{"compound": "low-density amorphous InGaZnO4 (4.75 g/cm³)", "system": "13 O atoms (those within 4 Å of the defect) at an O vacancy (charge +2; the missing O was bonded to 1 In, 1 Ga and 1 Zn; nearest metals Zn at 2.0 Å, In at 2.3 Å, Ga at 2.9 Å, Zn at 3.2 Å and Ga at 3.3 Å)", "method": "r²SCAN", "remark": "not checked against measurements; a learned potential made the glass; without the cell's charged background, about 0.2 eV higher per unit of positive charge", "average initial-state O 1s core-level binding energy shift relative to the same atoms in the defect-free structure [eV]": 0.22}